Computed values

According to PBE, the (11-20) surface of WSiC2 in R3m (9.3 Å film) has a surface energy of 1.9 J/m². According to LDA, the (001) facet of Al2CoRu in P21 (t_film = 9.3 Å) has a surface energy of 2.6 J/m². At the LDA level, the (11-20) facet of AlInN2 in P3m1 (t_film = 6.7 Å) shows an ionization energy of 5.6 eV. According to LDA, neutral Cu in an interstitial position (Cu_{i}) in Se in P3121 (27-atom cell, μ_i = μ_i(pure element)) (remark: doubtful: it includes the strain energy of another functional's geometry) has a formation energy of 1.0 eV. According to PET-OMAD-S (machine-learned potential), GaRu3 in P63/mmc has a volume of 13 Å³ per atom. At the PBEsol level, a sheet of CrCoS2Br2 (remark: doubtful: it includes the strain energy of another functional's geometry) shows an energy of mixing from CrSBr and CoSBr as such sheets of 37.37 meV/atom. According to r2SCAN+D3(BJ), a sheet of GaS in P63mc (3 layers) has an electron affinity of 3.8 eV. According to RPBE, the (110) facet of Fe3Sn in Fm-3m (t_film = 4.2 Å) has a density of states within about 0.2 eV of the Fermi level of 0.909 states/eV per atom, a spin polarisation near the Fermi level of -29.40 % and a largest spin moment on one atom of 2.422 μB.